When cyclo[CH(SiH3)CHCHCHCH] adsorbed on Si-terminated Mo5Si3(110) is calculated with optB88-vdW//rev-vdW-DF2 (remark: the same calculation in rev-vdW-DF2 missed its lab check on binding energies; some starts fell apart, so it may be short-lived), the adsorption Gibbs free energy ΔG_ads(T, p) at T = 200 °C and p = 10 Pa, harmonic approximation is -0.17 eV, the adsorption Gibbs free energy ΔG_ads(T, p) at T = 300 °C and p = 10 Pa, harmonic approximation is 0.15 eV and the adsorption Gibbs free energy ΔG_ads(T, p) at T = 400 °C and p = 10 Pa, harmonic approximation is 0.46 eV.
We ran optB88-vdW//rev-vdW-DF2 on CH₃F adsorbed on the ZrAl₃(110) surface, D0₂₃ structure, Al-terminated (remark: the same calculation in rev-vdW-DF2 missed its lab check on binding energies) and found that its adsorption Gibbs free energy ΔG_ads(T, p) at T = 200 °C and p = 10 Pa, harmonic approximation is 0.71 eV, its adsorption Gibbs free energy ΔG_ads(T, p) at T = 300 °C and p = 10 Pa, harmonic approximation is 0.91 eV and its adsorption Gibbs free energy ΔG_ads(T, p) at T = 400 °C and p = 10 Pa, harmonic approximation is 1.10 eV.
When Al(N(CH3)2)2Cp adsorbed on Al/Cu-terminated η2-CuAl(001) (axes b < c < a) is calculated with r2SCAN+rVV10//rev-vdW-DF2 (remark: the same calculation in rev-vdW-DF2 missed its lab check on binding energies; an adsorbate's ring lies on the surface, and has nearly left its metal), the adsorption Gibbs free energy ΔG_ads(T, p) at T = 200 °C and p = 10 Pa, harmonic approximation is -1.58 eV, the adsorption Gibbs free energy ΔG_ads(T, p) at T = 300 °C and p = 10 Pa, harmonic approximation is -1.21 eV and the adsorption Gibbs free energy ΔG_ads(T, p) at T = 400 °C and p = 10 Pa, harmonic approximation is -0.85 eV.
We ran rev-vdW-DF2 on surface-bound CH₃NC(CH₃)NCH₂ on aluminum-terminated NiAl(100) (remark: this method missed its lab check on binding energies) and found that its adsorption Gibbs free energy ΔG_ads(T, p) at T = 200 °C and p = 10 Pa, harmonic approximation is -2.69 eV, its adsorption Gibbs free energy ΔG_ads(T, p) at T = 300 °C and p = 10 Pa, harmonic approximation is -2.38 eV and its adsorption Gibbs free energy ΔG_ads(T, p) at T = 400 °C and p = 10 Pa, harmonic approximation is -2.07 eV.
When Al(dmap)Cl2 adsorbed on Al/Cu-terminated θ-CuAl2(101) (dmap: 1-dimethylamino-2-propoxide) is calculated with optB88-vdW//rev-vdW-DF2 (remark: the same calculation in rev-vdW-DF2 missed its lab check on binding energies), the adsorption Gibbs free energy ΔG_ads(T, p) at T = 200 °C and p = 10 Pa, harmonic approximation is -0.37 eV, the adsorption Gibbs free energy ΔG_ads(T, p) at T = 300 °C and p = 10 Pa, harmonic approximation is -0.09 eV and the adsorption Gibbs free energy ΔG_ads(T, p) at T = 400 °C and p = 10 Pa, harmonic approximation is 0.19 eV.
We ran optB88-vdW//rev-vdW-DF2 on CHCOH adsorbed on Ir(100) (remark: the same calculation in rev-vdW-DF2 missed its lab check on binding energies) and found that its adsorption Gibbs free energy ΔG_ads(T, p) at T = 200 °C and p = 10 Pa, harmonic approximation is -2.83 eV, its adsorption Gibbs free energy ΔG_ads(T, p) at T = 300 °C and p = 10 Pa, harmonic approximation is -2.55 eV and its adsorption Gibbs free energy ΔG_ads(T, p) at T = 400 °C and p = 10 Pa, harmonic approximation is -2.26 eV.
We ran rev-vdW-DF2 on Sc(Me-amd)Cp2 adsorbed on Sc/Si-terminated ScSi(010) (axes c < a < b) (Me-amd: N,N'-dimethylacetamidinate) (remark: this method missed its lab check on binding energies; an adsorbate's ring lies on the surface, and has nearly left its metal; some starts fell apart, so it may be short-lived) and found that its adsorption Gibbs free energy ΔG_ads(T, p) at T = 200 °C and p = 10 Pa, harmonic approximation is -0.89 eV, its adsorption Gibbs free energy ΔG_ads(T, p) at T = 300 °C and p = 10 Pa, harmonic approximation is -0.52 eV and its adsorption Gibbs free energy ΔG_ads(T, p) at T = 400 °C and p = 10 Pa, harmonic approximation is -0.16 eV.
We ran r2SCAN+rVV10//rev-vdW-DF2 on Ru(tmm)(CO)3 adsorbed on Al/Ru-terminated RuAl(110) (tmm: trimethylenemethane) (remark: the same calculation in rev-vdW-DF2 missed its lab check on binding energies; a pose with a barely broken bond is lower; some starts fell apart, so it may be short-lived; the slab's lower magnetic state isn't used) and found that its adsorption Gibbs free energy ΔG_ads(T, p) at T = 200 °C and p = 10 Pa, harmonic approximation is -2.06 eV, its adsorption Gibbs free energy ΔG_ads(T, p) at T = 300 °C and p = 10 Pa, harmonic approximation is -1.75 eV and its adsorption Gibbs free energy ΔG_ads(T, p) at T = 400 °C and p = 10 Pa, harmonic approximation is -1.44 eV.
When EtCpH adsorbed on Al-terminated Ni2Al3(10-11) (EtCpH: 1-ethylcyclopentadiene) is calculated with r2SCAN+rVV10//rev-vdW-DF2 (remark: the same calculation in rev-vdW-DF2 missed its lab check on binding energies), the adsorption Gibbs free energy ΔG_ads(T, p) at T = 200 °C and p = 10 Pa, harmonic approximation is -0.67 eV, the adsorption Gibbs free energy ΔG_ads(T, p) at T = 300 °C and p = 10 Pa, harmonic approximation is -0.37 eV and the adsorption Gibbs free energy ΔG_ads(T, p) at T = 400 °C and p = 10 Pa, harmonic approximation is -0.08 eV.
We ran r2SCAN+rVV10//rev-vdW-DF2 on the POF₃ adsorbate on Rh(100) (remark: the same calculation in rev-vdW-DF2 missed its lab check on binding energies) and found that its adsorption Gibbs free energy ΔG_ads(T, p) at T = 200 °C and p = 10 Pa, harmonic approximation is 0.18 eV, its adsorption Gibbs free energy ΔG_ads(T, p) at T = 300 °C and p = 10 Pa, harmonic approximation is 0.44 eV and its adsorption Gibbs free energy ΔG_ads(T, p) at T = 400 °C and p = 10 Pa, harmonic approximation is 0.68 eV.
When C₂H₂/ZrSi₂(021) (c < a < b setting, Si-terminated) is calculated with RPBE//rev-vdW-DF2 (remark: the same calculation in rev-vdW-DF2 missed its lab check on binding energies), the adsorption Gibbs free energy ΔG_ads(T, p) at T = 200 °C and p = 10 Pa, harmonic approximation is -0.61 eV, the adsorption Gibbs free energy ΔG_ads(T, p) at T = 300 °C and p = 10 Pa, harmonic approximation is -0.35 eV and the adsorption Gibbs free energy ΔG_ads(T, p) at T = 400 °C and p = 10 Pa, harmonic approximation is -0.09 eV.
When BH₂N(C(CH₃)(NCH(CH₃)₂))(CH(CH₃)₂) bound to the (0001) facet of Co is calculated with rev-vdW-DF2 (remark: this method missed its lab check on binding energies; a lower, chelated state may have been missed), the adsorption Gibbs free energy ΔG_ads(T, p) at T = 400 °C and p = 10 Pa, harmonic approximation is -0.09 eV.